DFT results

r2SCAN+D3(BJ)-ATM gives KAgPtF6 (space group P312) a direction-averaged optical dielectric constant of 2.346, an isotropically averaged refractive index n(λ → ∞) of 1.532 and a birefringence Δn (ne − no) of -0.137.